* Mn_Al substitution at the CSL Σ7 (321)[-111] symmetric tilt boundary in RuAl (CsCl structure), solute concentration at the boundary of 1 atom/1.00 nm²: RPBE (remark: not checked against measurements) lowest segregation energy, referenced to a substitutional site in bulk RuAl (negative values favour segregation) -0.01 eV